With r²SCAN, we obtain for orthorhombic ordered W0.5Mo0.5 (No. 65) a bulk resistivity at room temperature of 5.3 micro-ohm cm.